Simulation summary

Cu [Fm-3m], adsorbed atomic Br on the (100) surface, unreconstructed vicinal (9 -1 1) surface, steps along [011], terrace width 11.4 Å, one Br per 7.6 Å of step length, Br at a step site, bound to 2 step-edge and 2 terrace Cu atoms by PBEsol (remark: not checked against measurements) -> energy relative to the most stable terrace site -0.05 eV
ZnInGaO₄ [R3m], Pb incorporated on the Ga sublattice, modeled as ordered, 1 x 10^20 defects per cm^3 of charge +1, ignoring phonon scattering by free carriers, mean over all directions by HSE06 (partly with r2SCAN force constants) + T-matrix and Boltzmann transport (remark: the same calculation in r2SCAN missed its lab check on dopants that give free carriers; the defect's scattering is probably a little low; the real, disordered material conducts heat much less well) -> phonon thermal conductivity kph at 300 K for a Casimir length of 20 nm 4.95 W/m-K, phonon thermal conductivity kph at 300 K for a Casimir length of 100 nm 8.09 W/m-K, phonon thermal conductivity kph at 300 K for a Casimir length of 1000 nm 13.0 W/m-K
nitrided SiO₂ film on the polar 4H-SiC surfaces, N atom (bonded to 1 H at 1.03 Å and 3 Si at 1.86 to 1.96 Å; bonded to the added H; 1.2 Å into the amorphous SiO2 from the interface at the Si face (0001) of 4H-SiC) at interstitial H (charge +1; 1.4 Å into the amorphous SiO2 from the interface at the Si face (0001) of 4H-SiC) in a stack by r2SCAN ΔSCF on HSE06 geometries (remark: atoms' shifts narrowly missed their lab check; one small model of the interface) -> defect-induced shift in the N 1s binding energy of the same atom 2.63 eV
initially bare α-Al2O3(0001), after replacing 7.3 O per nm² by S, reaction O(surface) + H2S(g) → S(surface) + H2O(g), lateral cell area of 1.37 nm² by RPBE//r2SCAN+rVV10 (remark: not checked against measurements; a rebuilt layer, which a real surface needn't reach) -> mean energy change of the reaction on going from zero to this coverage 0.31 eV, mean reaction energy between 5.1 nm⁻² and this coverage 0.29 eV
BP (F-43m) with a substitutional tin concentration of 1.3×10²¹ cm⁻³ (3.12% of the boron sublattice), non-SOC calculation, ordered array of neutral impurities, host at its undoped r2SCAN lattice constants by r²SCAN (remark: the same calculation in HSE06 missed its lab check) -> Fermi level position with respect to the valence band edge (EF − Ev) 1.545 eV, electron optical effective mass 0.417 m_0, bare plasma energy 2.10 eV
reaction Ti(N(CH3)2)2Cl2* + H* → Ti(N(CH3)2)2Cl* + HCl* on Al-terminated Al3Ti(110) precovered with 17.1 H per nm², simulation cell of 1.4 nm² in the surface plane by rev-vdW-DF2 (remark: this method missed its lab check on clean surfaces' barriers; the layer rearranges into a higher form than its reference, and a lower one may exist; the search may have missed a lower arrangement of the layer; only an estimate, as no saddle converged) -> transition-state energy relative to the separately adsorbed reactants 2.28 eV, change in apparent activation energy relative to the clean surface, both measured from the gas phase 1.36 eV
single Cr adatom at a square-microfacet (A-type) step on the Co(0001) surface by transition-state theory on RPBE (remark: the same calculation in r2SCAN+rVV10 missed its lab check on barriers; functionals disagree on its spin; the prefactor is assumed, and may be tenfold off) -> step-edge exchange rate per path for adatom descent at 25 °C 17000 s⁻¹, step-edge exchange rate per path for adatom descent at 100 °C 720000 s⁻¹, step-edge exchange rate per path for adatom descent at 250 °C 5e+07 s⁻¹, step-edge exchange rate per path for adatom descent at 400 °C 5.3e+08 s⁻¹
CH₃C(O)₂CC(O)O* → CH₃C(O)O* + CC(O)O* on Rh(100) by harmonic transition-state theory on rev-vdW-DF2 (remark: this method missed its lab check on barriers) -> log10(k1/s⁻¹), forward step, T = 200 °C 6.2, log10(k1/s⁻¹), forward step, T = 300 °C 7.5, log10(k1/s⁻¹), forward step, T = 400 °C 8.5, log10 of the reverse rate constant in s⁻¹ at 300 °C, per site at unit coverages -2.0
amorphous In-Ga-Zn oxide (In:Ga:Zn = 1:1:4), Zn atom (bonded to 4 O; 2.35 Å from the defect) at an O vacancy holding one H (charge -1; as H on metal; the missing O was bonded to 1 In and 2 Zn; nearest metals Zn at 1.6 Å, Zn at 1.8 Å, In at 1.8 Å, Zn at 2.8 Å and In at 2.9 Å) by LAK on r2SCAN geometries (remark: such values missed their lab check; a learned potential made the glass; metals trap two of the electrons, and in HSE06 such forms are almost never as stable as charge +1) -> C_Q (e²qQ/h) of ⁶⁷Zn 13.4 MHz
Ge(111) with a monolayer of H (one on each outermost Ge atom), etch step (*Ge)GeHF2 + HF(g) → *GeH + GeHF3(g) (HF breaking the last Ge-Ge back bond), periodic slab with a lateral area of 1.25 nm² by HSE06-D3(BJ)//r2SCAN+rVV10 (remark: r2SCAN+rVV10 missed its lab check on barriers) -> activation energy from the adsorbed state 2.01 eV, transition-state energy relative to the separated reactants 1.67 eV, activation energy of the reverse reaction starting from the adsorbed products 1.67 eV
NH₂ adsorbed on the Ru(0001) surface precovered with 5.9 × 10^14 C₂H₅/cm², simulation cell of 1.02 nm² in the surface plane by rev-vdW-DF2 -> q_Bader(ads) -0.37 e, change in surface work function after adsorption 0.11 eV, highest adsorbate normal-mode frequency (harmonic approximation) 3399 cm^-1
ordered Hf₀.₅Zr₀.₅O₂ [Pc], Y incorporated on the Zr sublattice neighboring La incorporated on the Zr sublattice, polar orthorhombic phase, Hf and Zr in alternate (001) planes, charge -1, spin 1/2, about C1 symmetry, nucleus: Y with 8 O at 2.14 to 2.92 Å, part of the defect, 2.23 Å from the atom with the most spin by PBEsol on HSE06 geometries (remark: this charge is never the stable one; the isotropic part lacks core polarization) -> isotropic hyperfine constant a of yttrium-89 5.35 MHz, Y-89 axial HFCC b (A∥ = a_iso + 2b) -0.54 MHz
a-InGaO (In:Ga = 1:5), Ga atom (bonded to 4 O; to 5 O without the defect; 3.45 Å from the defect) at an O vacancy with two H 4.0 and 5.8 Å away (charge +2; as one H on metal and a hydroxyl; the missing O was bonded to 3 Ga; the metals nearest to the vacant site are Ga at 2.1 Å, Ga at 2.2 Å, Ga at 2.6 Å, Ga at 2.8 Å and Ga at 3.0 Å) by HSE06 on r2SCAN geometries (remark: such values missed their lab check; a learned potential made the glass; includes a lasting rearrangement of the glass) -> ⁷¹Ga quadrupole coupling constant (C_Q) -20.4 MHz
gas-phase protolysis RuCp2 + CH3C(O)OH → Ru(CH3C(O)O)Cp + CpH by PBE0-D3(BJ)//ωB97X-D3(BJ) (remark: the same calculation in ωB97M-V missed its lab check on transition metals' reaction enthalpies) -> ΔH_rxn at 298 K 199.3 kJ/mol
substitutional S replacing the dangling-bond N of the Ga3 back-bonded site near a SiO₂–polar Al₀.₂₅Ga₀.₇₅N interface, depth 1.1 Å in the Al₀.₂₅Ga₀.₇₅N, N-polar (000-1) face against SiO₂, interface 2 by HSE06 (remark: one site in one model; this method missed its lab check) -> 17O isotropic hyperfine interaction at the main spin-bearing atom, charge state +1 -79.0 MHz
dissociation of adsorbed Al(CH₃)₃ into adsorbed Al(CH₃)₂ and CH₃ on I-precovered, Al-terminated θ-CuAl₂(001) (6.8 I/nm²), simulation cell of 1.46 nm² in the surface plane by RPBE//rev-vdW-DF2 (remark: the surface itself rearranges; the layer rearranges into a higher form than its reference, and a lower one may exist; any barrier to entering the layer is left out; only an estimate, as no saddle converged) -> transition-state energy referenced to the vapor-phase reactant 1.39 eV
gas-phase protolysis WH2Cp2 + HBr → WH2CpBr + CpH by ωB97M-V//ωB97X-D3(BJ) (remark: this method missed its lab check on transition metals' reaction enthalpies) -> ΔH_rxn at 298 K 120.4 kJ/mol, reaction Gibbs energy ΔrG at 100 °C and 1 bar 99.8 kJ/mol, reaction Gibbs energy ΔrG at 200 °C and 1 bar 94.6 kJ/mol, reaction Gibbs energy ΔrG at 300 °C and 1 bar 89.6 kJ/mol, reaction Gibbs energy ΔrG at 400 °C and 1 bar 84.7 kJ/mol
(101)-oriented alpha-cristobalite SiO₂ with 4.9 Q3 Si-OH surface sites per nm², band of the bend of OH bonded to Si (mixed with the Si-O stretch of OH bonded to Si; motion of the slab's own bonds; one mode per cell) at the reacting site before the step O-H* + Hf(OEt)4 → O-Hf(OEt)3* + EtOH, lateral cell size 1.6 nm² by PBEsol (remark: such values missed their lab check in r2SCAN+rVV10) -> ν̃_harm 991 cm^-1
antipolar o-phase of Hf₀.₅Zr₀.₅O₂ with space group P 2_1/b 2_1/c 2_1/a (Pbca), film constrained in plane to the (101) net of the polar phase, biaxially strained by -3%, own lowest-energy orientation, alloy modeled by one Hf₁₆Zr₁₆O₆₄ SQS by LDA (remark: not checked against measurements) -> minimum pseudocubic lattice parameter 4.847 Å, pseudocubic lattice parameter bpc, with apc ≤ bpc ≤ cpc 4.996 Å, largest pseudocubic lattice parameter 5.189 Å
amorphous Ga₂O₃, Ga atom (bonded to 4 O; 3.02 Å from the defect) at an O vacancy (charge +2; the missing O was bonded to 3 Ga; nearest metals Ga at 2.2 Å, Ga at 2.5 Å, Ga at 2.5 Å, Ga at 3.0 Å and Ga at 3.6 Å) by HSE06 on r2SCAN geometries (remark: such values missed their lab check; a learned potential made the glass) -> ⁷¹Ga quadrupole coupling constant (C_Q) -15.0 MHz
monoclinic ZrO₂, F interstitial neighboring Cl incorporated on the O sublattice, charge -1, spin 1/2, on the O site with 3 Zr at a mean 2.09 Å, about C1 symmetry, nucleus: Zr with 7 O at 2.04 to 2.35 Å and 1 Cl at 3.26 Å, 4.01 Å from the atom with the most spin by r2SCAN on HSE06 geometries -> Voronoi spin population of the atom 0.033 electrons
the transition state of the gas-phase ligand exchange Co(EtCp)2 + AlH3 → CoH(EtCp) + AlH2(EtCp), doublet path, step 1 of 2 by ωB97X-D3(BJ) -> separation of the aluminum and carbon atoms between which the reaction forms a bond 2.26 Å, aluminum-carbon bond order from Mayer analysis for the bond that the reaction forms 0.49
a-InGaZnO (In:Ga:Zn = 3:1:1), H atom (of a hydroxyl; nearest O at 0.998 and 1.75 Å; its O has In at 2.18 Å (which has 6 O), In at 2.23 Å (5 O), In at 2.32 Å (5 O)) at interstitial H (charge +1; as a hydroxyl; nearest metals In at 2.6 Å, Ga at 2.7 Å, In at 2.7 Å, In at 2.9 Å and In at 3.0 Å) by HSE06 on r2SCAN geometries (remark: such values missed their lab check, which had only other elements; a learned potential made the glass) -> quadrupolar coupling C_Q(²H) 0.201 MHz, EFG asymmetry parameter η 0.04
CH₃OH(a) → CH₂OH(a) + H(a) on the Mo(110) surface with a preadsorbed chlorine density of 8.9 atoms/nm², simulation cell of 1.12 nm² in the surface plane by RPBE//rev-vdW-DF2 (remark: the layer rearranges into a higher form than its reference, and a lower one may exist) -> ETS − E(separately adsorbed products) 0.26 eV, transition-state energy referenced to the vapor-phase reactant 2.44 eV
the reaction Al(CH3)3* → Al(CH3)2* + CH3* on Al-terminated RuAl(100) precovered with 2.5 (EtCp) per nm², 1.61 nm² cell by optB88-vdW//rev-vdW-DF2 (remark: the same calculation in rev-vdW-DF2 missed its lab check on clean surfaces' barriers; the barrier may be far too high, as the path may not begin at the reactant's lowest pose; the saddle has no imaginary mode on a rigid slab; the layer rearranges into a higher form than its reference, and a lower one may exist; the search may have missed a lower arrangement of the layer; any barrier to entering the layer is left out) -> transition-state energy referenced to the vapor-phase reactant 0.08 eV
hydroxylated m-HfO₂(-111) surface (OH coverage: 2.3 nm⁻² terminal, 2.3 nm⁻² bridging), band of the skeletal bend at Si bonded to C, two Cl and two O (one mode per cell) at the reacting site after the step O-H* + Si(nPr)Cl3 → O-Si(nPr)Cl2* + HCl, lateral cell size 1.3 nm² by PBEsol (remark: not checked against measurements; the product may have lower forms) -> IR band intensity per simulation cell (electric field along the surface normal) 0.0 km/mol
reaction CoCp(CO)2* → Co(CO)2* + (Cp)* on Si-terminated CoSi2(111) precovered with 3.4 (Cp) per nm², simulation cell of 1.49 nm² in the surface plane by harmonic transition-state theory on RPBE//rev-vdW-DF2 (remark: the barrier may be far too high, as the path may not begin at the reactant's lowest pose; the layer rearranges into a higher form than its reference, and a lower one may exist; the search may have missed a lower arrangement of the layer; DFT didn't follow the whole path; may be too fast, as any rise to the separated fragments isn't counted) -> log10 of the reactive uptake coefficient at 300 °C, excluding site blocking by the layer -33.8
Fe_6/β-Si₃N₄(10-10), NH₂ density 4.5 nm⁻², NH density 4.5 nm⁻², unreacted with the surface by rev-vdW-DF2 (remark: the same calculation in r2SCAN+rVV10 missed its lab check; the flat form isn't level) -> relative energy of the upright or heaped isomer with respect to the flat-lying isomer -2.77 eV
a-InZnO (In:Zn = 1:2), O atom (bonded to 4 Zn; 3.30 Å from the defect) at an O vacancy (charge +2; the missing O was bonded to 1 In and 3 Zn; nearest metals Zn at 1.8 Å, In at 2.5 Å, Zn at 2.5 Å, Zn at 2.6 Å and In at 3.3 Å) by r²SCAN (remark: not checked against measurements; a learned potential made the glass; includes a lasting rearrangement of the glass; without the cell's charged background, about 0.2 eV higher per unit of positive charge; with the core hole its sign may differ) -> O 1s XPS binding energy shift (initial-state approximation) referenced to the mean of all O sites in the defect-free film 0.30 eV, O 1s binding energy shift in the initial-state approximation, relative to the same atom without the defect 0.01 eV
first reaction intermediate formed when the HF₂⁻ ion cleaves the Si-O bond of Si(OSiH₃)F₂-OSiH₃ (a model cluster for SiO₂) in aqueous solution, 2 further explicit waters, etchant at 1 mol/L, associative path; at this point: adduct by B3LYP-D4/C-PCM -> Si–O distance to the leaving group 1.670 Å
amorphous Ga-Zn oxide (Ga:Zn = 5:1), O atom (bonded to 3 Ga; 2.57 Å from the defect) at two interstitial H from a split H2 (charge 0; as one H on metal and a hydroxyl; the metals nearest to either H are Ga at 1.6 Å, Ga at 2.4 Å, Ga at 2.5 Å, Zn at 2.8 Å and Ga at 3.0 Å) by r²SCAN (remark: not checked against measurements; a learned potential made the glass; with the core hole its sign may differ) -> O 1s XPS binding energy shift (initial-state approximation) referenced to the mean of all O sites in the defect-free film 0.10 eV, O 1s binding energy shift in the initial-state approximation, relative to the same atom without the defect -0.49 eV
zinc-blende GaP [F-43m], O on P's site next to Si on Ga's site, charge -1, spin 1/2, about C1 symmetry, nucleus: O with 1 Si at 1.60 Å and 1 Ga at 1.94 Å, part of the defect, 2.87 Å from the atom with the most spin by HSE06 (remark: this charge is never the stable one) -> oxygen-17 quadrupole coupling constant (QCC) -6.25 MHz, EFG asymmetry parameter η 0.15, Voronoi spin population of the atom 0.033 electrons, atomic s spin population ρs (PAW sphere) 0.001 electrons, p-orbital spin population in the atom's PAW sphere 0.016 electrons